Simulation summary

With r2SCAN, we obtain for InAs (space group F-43m) doped with 5.6×10²⁰ cm⁻³ Se occupying 3.12% of the As sublattice (periodic array of neutral dopants, at the undoped r2SCAN+rVV10 lattice, no spin-orbit coupling) (remark: the same calculation in HSE06 missed its lab check) a rise of the absorption edge (undoped host with as many electrons in rigid bands) of 1.426 eV, an optical effective mass (undoped host with as many electrons in rigid bands) of 0.237 m_e and a unscreened plasma energy (undoped host with as many electrons in rigid bands) of 1.80 eV. Calculations on InAs (space group F-43m) doped with 2.8×10²⁰ cm⁻³ Si occupying 1.56% of the As sublattice (periodic array of neutral dopants, at the undoped r2SCAN+rVV10 lattice, no spin-orbit coupling) with LAK on r2SCAN geometries (remark: the same calculation in HSE06 missed its lab check) yield a rise of the absorption edge of 0.218 eV, an optical effective mass of the holes of 0.502 m_e and a unscreened plasma energy of 0.873 eV.